DFT results

Formula	Symmetry	Case	Functional	Remark	Result
a parallel bilayer of CaI2 in AbC AbC stacking	-	sites lettered from the bottom, anions in capitals	rev-vdW-DF2	not checked against measurements; sensitive to the choice of valence shells	interlayer spacing between the facing atomic planes 3.412 Å
monoclinic HfO2	P21/c	Mg on Hf's site next to Ta on Hf's site, charge -2, spin 1/2, about C1 symmetry, nucleus: Hf with 7 O at 2.06 to 2.24 Å, 3.44 Å from the atom with the most spin	HSE06	hardly checked against measurements for such a metal; the isotropic part lacks core polarization	principal ¹⁷⁷Hf hyperfine value (smallest in size) 10.5 MHz; principal ¹⁷⁷Hf hyperfine value (middle in size) 10.9 MHz; principal ¹⁷⁷Hf hyperfine value (largest in size) 11.7 MHz
HfB₂	P6/mmm	interstitial Be (Beᵢ) diffusion	r²SCAN	not checked against measurements; may not be converged with the cell's size	solution energy at the highest saddle (against bulk Be) 7.98 eV
gas-phase Ir(hfac)(CO) + H₂O oxidative addition yielding IrH(hfac)(OH)(CO)	-	hfac: hexafluoroacetylacetonate	transition-state theory with Eckart tunneling on ωB97M-V//ωB97X-D3(BJ)	this method missed its lab check on rates; overstated, as the saddle lies below the reactants; may be far slower at low pressure	log10 of the reaction probability per collision (100 °C, high-pressure limit) 0.0; log10 of the reaction probability per collision (200 °C, high-pressure limit) -0.2; log10 of the reaction probability per collision (300 °C, high-pressure limit) -0.7; log10 of the reaction probability per collision (400 °C, high-pressure limit) -1.2
α-cristobalite SiO₂(101) slab bearing 4.9 single silanols (≡Si-OH) per square nanometer of surface	-	band of the antisymmetric Si-Cl stretch of Cl bonded to Si (3 modes per cell) at the reacting site after the step O-SiMe3* + Si2Cl6 → O-Si(SiCl3)Cl2* + SiMe3Cl (earlier: SiMe3(NMe2) binds at O-H and loses NMe2 as HNMe2; SiCl3 = trichlorosilyl), computational cell 1.6 nm² in area	rev-vdW-DF2	such values missed their lab check in r2SCAN+rVV10; the product may have lower forms	harmonic wavenumber (intensity-weighted mean) 574 cm-1
cobalt interstitial in amorphous ZnSnO₃	-	in charge state +2, EF = (E_VBM + E_CBM)/2, averaged over the most favourable site per cell	HSE06 on r2SCAN geometries	not checked against measurements; a learned potential made the glass; charge or spin leaves the guest in some cells; an electronic state is unsure; this method may prefer other sites	solution energy (against a free Co atom) -6.06 eV
pristine Si₀.₅Ge₀.₅(100) in the p(2×2) asymmetric-dimer configuration	-	one impact of a neutral 50 eV Ar atom, normal incidence, impact parameters 0.68 Å to Ge (4.4 Å deep) and 1.25 Å to Si (5.8 Å deep), slab at 0 K, depth measured from the topmost host atom, positive inward	r2SCAN molecular dynamics	the slab is thin for this impact; one trajectory, not a mean	depth of the projectile (at 0.8 fs) -2.12 Å; depth of the projectile (at 5 fs) -1.47 Å; depth of the projectile (at 9.2 fs) -0.82 Å; depth of the projectile (at 13.4 fs) -0.17 Å; depth of the projectile (at 17.7 fs) 0.48 Å; depth of the projectile (at 22 fs) 1.13 Å
GaN	-	(B_Ga–V_N) defect complex, N↑ − N↓ equivalent to 0 μB at q = +3 and 1 μB at q = +2	DD-r2SCAN	one charge is never the lowest (negative U)	transition level above valence band (+3/+2) 1.09 eV; transition level below conduction band (+3/+2) 2.60 eV
a-InGaZnO₄ (cooling rate 270 K/ps)	-	In atom (neighbours O at 2.05, 2.06, 2.12, 2.27 and 2.33 Å; nearest metal In at 3.28 Å; 6.58 Å from the defect) at an O vacancy holding one H (charge 0; as H on metal; the missing O was bonded to 2 In and 1 Zn; nearest metals In at 2.0 Å, Zn at 2.1 Å, In at 2.6 Å, Ga at 3.2 Å and Ga at 3.3 Å)	r²SCAN	a learned potential made the glass; it may ionize in a larger cell; this form is never the stable one in HSE06	net s spin on the atom (in its PAW sphere) 0.010 electrons; net p spin on the atom (in its PAW sphere) 0.003 electrons; net d spin on the atom (in its PAW sphere) 0.000 electrons
the reaction MoO(OH)Br2* → MoO2Br2* + H* on Mo/Si-terminated tetragonal MoSi2(110)	-	-	r2SCAN+rVV10//rev-vdW-DF2	this method puts whole depositions too far uphill	reaction energy (each species adsorbed separately) 0.06 eV
(0001) surface of β-Si₃N₄ bearing 6.0 NH₂ and 6.0 NH per square nanometer	-	band of the Hf-N stretch of NH2 bonded to Hf (the higher in wavenumber of 2 such; one mode per cell) at the reacting site after the step N-HfCl2(NH2)* + NH3 → N-HfCl(NH2)2* + HCl (earlier: HfCl4 binds at N-H and loses Cl as HCl, then NH3 replaces the grafted group's Cl with NH2, releasing HCl), computational cell 1.5 nm² in area	rev-vdW-DF2	not checked against measurements; the product may have lower forms; less sure, as it couples to atoms that were held	infrared intensity (per cell, field normal to the surface) 9.6 km/mol
gallium zinc oxide (amorphous, 2 Ga per 1 Zn)	-	O atom (of a hydroxyl; neighbours Ga at 1.90 Å (which has 4 O), Zn at 2.11 Å (5 O), Zn at 2.14 Å (5 O); H at 1.000 Å; 1.0 Å from the defect) at interstitial H (charge +1; as a hydroxyl; nearest metals Ga at 2.3 Å, Zn at 2.4 Å, Ga at 2.5 Å, Ga at 2.5 Å and Zn at 2.6 Å)	r2SCAN with a full core hole	such values missed their lab check; a learned potential made the glass	shift of the onset of the O K-edge absorption (relative to the same atom without the defect) 1.85 eV; shift of the centroid of the O K-edge absorption (relative to the same atom without the defect) 0.59 eV
4H-SiC	-	(N_C–V_C) defect complex, one C(h) and one C(k) site, total magnetic moment 0 μB in charge state +1 and 1 μB in charge state 0, metastable configuration for charge 0	DD-r2SCAN + one-dimensional multiphonon theory with HSE06 coupling	a lower electronic state was found; other routes probably dominate; such values missed their lab check badly, and real capture can be far faster	direct multiphonon capture cross-section at 300 K (hole capture at charge 0) 2.6e-23 cm²
third transition state in the aqueous cleavage of the Si-Si bond of SiF3-SiH2CH3 (a cluster model of carbon-doped silicon) by OH⁻	-	3 further explicit waters, etchant at 1 mol/L, associative path; at this point: 2 H transfers	ωB97M-V/SMD//B3LYP-D4	-	intrinsic atomic orbital charge on the central Si 2.07 e; intrinsic atomic orbital charge on the leaving Si 0.03 e
single P adatom on bare CoSi2(111), ending in a Si-Co-Si trilayer	-	-	rev-vdW-DF2	not checked against measurements	adsorption energy from the free atom (negative if bound) -4.082 eV
glassy Nb₂O₅	-	one Kr atom, at one cell's bottleneck, in a ring of 5 Nb and 5 O atoms, centred 1.97 Å from the nearest atom of the undisturbed glass, closest contact Kr to O 2.53 Å, at the transition state	r2SCAN+rVV10	a learned potential made the glass; bonds of the glass change; one of the path's saddles is unconfirmed, so the barrier may be too low	harmonic wavenumber of the guest with the glass held still (highest mode) 230 cm-1; harmonic wavenumber of the guest with the glass held still (2nd highest mode) 180 cm-1
ZrCl₄ on clean Ru(101̄0)	-	undissociated, 1.09 molecules/nm²	r2SCAN+rVV10	-	net Bader charge on the adsorbate -0.40 e; work function change on adsorption 0.10 eV
Ga vacancy near the amorphous SiO₂/amorphous InGaZnO₄ interface	-	depth in a-InGaZnO₄ = 2.6 Å, relative to interface 1	r²SCAN	one site in one model; a metastable level in HSE06; the glass itself may hold the carrier; includes a wider rearrangement of the stack; the same calculation in HSE06 missed its lab check	transition level above valence band of amorphous InGaZnO4 (+1/0) 0.38 eV; transition level above valence band of amorphous InGaZnO4 (0/-1) 0.14 eV; transition level above valence band of amorphous InGaZnO4 (-1/-2) 0.76 eV; transition level above valence band of amorphous InGaZnO4 (-2/-3) 0.67 eV
adsorbate-free Co(0001)	-	surface Co atom (bonded to 9 Co, and to O of the adsorbate; 0.1 Å above the adsorbate-free surface's top heavy atom; one of 2 alike) beside the adsorbed product of the step H2O → OH* + H* (H2O dissociates at a bond to H), surface coverage 1.19 nm⁻²	r2SCAN ΔSCF on r2SCAN+rVV10 geometries	the product may have lower forms; about the mean of a spin-split line	core-level Co 2p3/2 binding-energy shift (relative to the substrate's own line) -0.08 eV; initial-state part of the Co 2p3/2 shift (relative to the substrate's own line) -0.14 eV; final-state (screening) part of the Co 2p3/2 shift (relative to the substrate's own line) 0.06 eV
Mo((CH3)3CN)2(N(CH3)2)2 adsorbed on Mo(321) precovered with 5.4 CO per nm²	-	slab area 1.67 × 10⁻¹⁴ cm² per cell	r2SCAN+rVV10//rev-vdW-DF2	the same calculation in rev-vdW-DF2 missed its lab check on clean surfaces	adsorption energy (negative if bound) -3.76 eV
amorphous In-Ga-Zn oxide (In:Ga:Zn = 5:1:3)	-	O atom (bonded to 2 In, 1 Ga and 1 Zn; 2.28 Å from the defect) at interstitial H (charge -1; as a hydroxyl; nearest metals Zn at 2.5 Å, Zn at 2.8 Å, In at 2.8 Å, In at 2.8 Å and Zn at 2.8 Å)	r²SCAN	such values missed their lab check; a learned potential made the glass; it may ionize in a larger cell; metals trap two of the electrons, and in HSE06 such forms are almost never as stable as charge +1; includes a lasting rearrangement of the glass	quadrupole coupling C_Q of ¹⁷O -1.60 MHz; field-gradient asymmetry η 0.52
bare Rh(111) substrate	-	ordered monolayer of the alkyne C20H38 (R-C≡CH → RCC* + ½ H2, R = octadecyl), Γ = 4.6 molecules nm⁻², 2/cell	rev-vdW-DF2	this kind of calculation missed its lab check; such changes were mostly too negative	change in work function on coating -1.46 eV
GaAs	-	(Si_As–V_As) defect complex, N↑ − N↓ equivalent to 0 μB at q = 0 and 1 μB at q = -1	DD-r2SCAN	one charge is never the lowest (negative U); such barriers missed their lab check, and real ones can be far lower	classical capture barrier from the configuration-coordinate curves (electron capture at charge 0) 0.02 eV; Marcus capture barrier (electron capture at charge 0) 0.01 eV
reaction of ZrCl₂F₂ with HF to form ZrClF₃ and HCl in the gas phase	-	-	PW6B95-D3(BJ)//ωB97X-D3(BJ)	the same calculation in ωB97M-V missed its lab check on activation energies	activation enthalpy at 298 K (from separated reactants, singlet path) -3.8 kJ/mol